Computed values

Compound & Functional & Remark & Result \\
\hline
WSSe/WSe$_{2}$ heterobilayer & r²SCAN+rVV10 with HSE06 band edges & - & CBM of WSSe relative to WSe$_{2}$ 0.194 eV \\
MoTeS on MoTe2 & r²SCAN+rVV10 with HSE06 band edges & - & CBM of MoTeS relative to MoTe$_{2}$ -0.885 eV \\
PtSTe/PtTeS heterobilayer & r²SCAN+rVV10 with HSE06 band edges & unreliable, as it has next to no gap & CBM of PtSTe relative to PtTeS 0.961 eV \\
MoSe2 on WTeSe & r²SCAN+rVV10 with HSE06 band edges & - & CBM of MoSe$_{2}$ relative to WTeSe 0.0892 eV \\
MoSe$_{2}$/PdSe$_{2}$ heterobilayer & r²SCAN+rVV10 with HSE06 band edges & - & CBM of MoSe$_{2}$ relative to PdSe$_{2}$ -0.130 eV \\
MoTeS/WS$_{2}$ heterobilayer & r²SCAN+rVV10 with HSE06 band edges & - & CBM of MoTeS relative to WS$_{2}$ -0.924 eV \\
In2Se3-tet/GaS heterobilayer & r²SCAN+rVV10 with HSE06 band edges & - & CBM of In$_{2}$Se$_{3}$-tet relative to GaS -0.460 eV \\
HfS$_{2}$/Mo$_{x}$W$_{1-x}$Se$_{2}$ (x = 0.5) heterobilayer & r²SCAN+rVV10 with HSE06 band edges & - & CBM of HfS$_{2}$ relative to Mo$_{0.5}$W$_{0.5}$Se$_{2}$ -1.16 eV \\